DFT results

At the DFT (PBEsol) level, PbSb₂SnO₆ [R3] shows a lowest optical phonon at the zone centre (negative if imaginary) of -26.32 cm⁻¹, a mean electronic relative permittivity of 4.485, a long-wavelength refractive index (mean over directions) of 2.118 and a birefringence (extraordinary less ordinary index) of -0.038.